compound & symmetry & system & functional & remark & result \\
\hline
ZnTe & F-43m & B on Zn's site, charge +1, no free-carrier scattering, 1e20 defects/cm³ & r2SCAN + T-matrix and Boltzmann transport & this method missed its lab check on dopants that give free carriers; the defect's scattering is probably a little low & mean inverse phonon lifetime at 0.5 THz from defect-induced force-constant changes alone 0.040 ns⁻¹; mean inverse phonon lifetime at 1 THz from defect-induced force-constant changes alone 1.5 ns⁻¹; mean inverse phonon lifetime at 1.5 THz from defect-induced force-constant changes alone 20 ns⁻¹; mean inverse phonon lifetime at 2 THz from defect-induced force-constant changes alone 56 ns⁻¹ \\
4H-SiC (P63mc) with Te on 0.781% of the C sites (3.8×10²⁰ cm⁻³) & - & periodic array of neutral dopants, site beside 4 Si (hexagonal), at the undoped r2SCAN lattice, site symmetry m, no spin-orbit coupling & DFT (r2SCAN) & not checked against measurements; another form is close in energy, and other methods may prefer it & change in energy on doping of the lowest level arising from the conduction band edge splitting -0.806 eV; Bloch spectral weight of the lowest-lying level of the split CB edge 9 %; shift of the second-lowest split CBM level upon doping -0.064 eV; spectral weight of the second-lowest level formed by splitting of the conduction band edge E$_c$ 18 %; 3rd-lowest CBM sublevel shift (doped minus undoped) -0.015 eV; spectral weight of the third-lowest CBM-derived level 63 % \\
cubic ordered InAs$_{0.25}$P$_{0.75}$ & #215 & K in an interstitial position (K$_{\mathrm{i}}$), atomically ordered alloy & hybrid DFT (HSE06) & a lower state may be missing; this method missed its lab check & max. stable charge state q 1 e; minimum stable charge state 0.00 e \\
am-In$_2$O$_3$ & - & In atom (bonded to 5 O at 2.04 to 2.23 Å), melt-quench model no. 5, without defects & r2SCAN with semicore states & such values missed their lab check, which had only other elements; a learned potential made the glass & C_Q(¹¹⁵In) 256 MHz \\
w-aluminum nitride & - & Zr at the Al position (Zr$_{\mathrm{Al}}$), charge -1, spin 1, about C3v symmetry, nucleus: N with 3 Al at 1.85 Å and 1 Zr at 2.34 Å, 2.34 Å from the atom with the most spin & hybrid DFT (HSE06) & - & ¹⁴N HFC principal value A$_{ii}$ (lowest in magnitude) -1.63 MHz; intermediate-magnitude principal value of the ¹⁴N hyperfine tensor -1.63 MHz; largest-magnitude principal value of the ¹⁴N hyperfine tensor -3.25 MHz; core-polarization contribution to the ¹⁴N isotropic hyperfine coupling constant -0.17 MHz \\
CH$_4$* → CH$_3$* + H* on Al/Cu-terminated θ-CuAl$_2$(101) & - & - & rev-vdW-DF2 & this method missed its lab check & energy barrier for the surface reaction from the adsorbed initial state 1.62 eV; E$_{TS}$ − E(gas-phase reactant) 1.50 eV \\
Rh(100) surface with a 2,4-pentanedionate adlayer & - & 1.82 nm² cell, acac: acetylacetonate & RPBE//rev-vdW-DF2 & not checked against measurements & ΔE$_f$ per adsorbate at θ = 3.9 nm⁻² (ref. CH$_4$(g), H$_2$O(g), H$_2$(g)) 7.21 eV; ΔE$_f$ per adsorbate at θ = 4.4 nm⁻² (ref. CH$_4$(g), H$_2$O(g), H$_2$(g)) 7.48 eV; ΔE$_f$ per adsorbate at θ = 5.0 nm⁻² (ref. CH$_4$(g), H$_2$O(g), H$_2$(g)) 7.74 eV \\
amorphous Ga-Zn oxide (Ga:Zn = 5:1) & - & O atom (bonded to 3 Ga at 1.83 to 1.95 Å) (the highest in coupling of 3 such), defect-free, quenched sample 4 & LAK on r2SCAN geometries & such values missed their lab check; a learned potential made the glass & electric quadrupole coupling constant C_Q of the O-17 nucleus 5.09 MHz \\
adsorbed SiH$_2$Cl$_2$ on β-Si$_3$N$_4$(0001) terminated with 6.0 Cl plus 6.0 NH per nm² & - & molecular adsorbate, areal density 0.67 nm⁻² & ωB97M-V//r2SCAN+rVV10 & not checked against measurements & E$_{ad}$ (negative values indicate attraction to the surface) -0.27 eV \\
one additional C atom incorporated in an amorphous Ta$_{50}$N$_{32}$O$_{18}$ matrix & - & single supercell, highest transition state along the optimal percolating route, d(N) = 1.46 Å, d(Ta) = 2.15, 2.17, 2.26, 2.27, 2.60 Å, no ZPE & DFT (r2SCAN) & not checked against measurements; for H in metallic glasses such barriers are mostly above the measured ones; a learned potential made the glass & permeation activation energy E$_{perm}$ per atom, with bulk diamond as carbon reference 2.75 eV \\
orthorhombic IrSi (iridium monosilicide) & #62 & V_Si–Cl complex, Cl coordination: 6 Ir + 2 Si, vacancy E$_f$ included, Cl ref.: HCl with H$_2$ evolved, Si ref.: pure element & RPBE on rescaled r2SCAN geometries & not checked against measurements & solution energy without ZPE correction 4.87 eV; E$_{sol}$ incl. r2SCAN ZPE 4.86 eV \\
2-atom Ru cluster on the bare, p(2×2)-reconstructed Si(100) surface with buckled dimers & - & lowest-energy configuration found, surface reaction allowed & DFT (PBEsol) & the same calculation in r2SCAN+rVV10 missed its lab check; an atom lies within the surface; the lowest form lies wholly beneath the top layer; it reacts with the surface, and a lower structure may well be missing & −E$_{form}$ per atom of the adsorbed cluster, relative to isolated adatoms (positive = stable) -0.80 eV; energy per atom relative to the bulk metal -0.25 eV; average binding energy per atom of the supported cluster, free-atom reference (positive = bound) 8.02 eV \\
alpha-cristobalite SiO$_2$ (101) surface carrying 4.9 × 10¹⁴ single silanols/cm² & - & band of the bend of OH bonded to Si (the lower in wavenumber of 2 such; one mode per cell) at the reacting site after the step Ge-O-H* + Hf(NMe2)4 → Ge-O-Hf(NMe2)3* + HNMe2 (earlier: GeCl4 binds at O-H and loses Cl as HCl, then H2O replaces the grafted group's Cl with OH, releasing HCl (three times)), supercell cross-section 1.6 nm² & DFT (PBEsol) & such values missed their lab check in r2SCAN+rVV10; the product may have lower forms & harmonic frequency 1054 cm^-1 \\
Hf & P63/mmc & F trapped at a vacancy, F next to 3 Hf, including the vacancy's formation, F taken from F2 gas & RPBE on rescaled r2SCAN geometries & not checked against measurements & solution energy without ZPE correction -1.62 eV; E$_{sol}$ incl. r2SCAN ZPE -1.60 eV \\
the aqueous oxidation of the Si-As bond of SiH2(OH)-AsH2 (a cluster model of arsenic-doped silicon) by H2O2 with HF & - & 3 further explicit waters, etchant at 1 mol/L, its parts already together, a second alternative to the lowest path found, multistep oxidation & ωB97M-V/C-PCM//B3LYP-D4 & this method missed its lab check; probably too high, as this functional overestimates saddles with a long O-O bond & Gibbs free energy barrier at 25 °C (largest rise from the reactants or any preceding minimum) 120.1 kJ/mol \\
amorphous InGaZnO$_4$ with 6.9 OH/nm² & - & band of the O-H stretch of hydrogen-bonded OH bonded to Hf and In (one mode per cell) at the reacting site before the step O-HfCl3* + H2O → O-HfCl2(OH)* + HCl (earlier: HfCl4 binds at O-H and loses Cl as HCl), supercell cross-section 1.2 nm² & rev-vdW-DF2 & not checked against measurements; one small patch, and a learned potential made the glass; other bonds also changed, which the equation doesn't show & infrared intensity I$_⊥$ (per cell, field perpendicular to the surface plane) 370 km/mol \\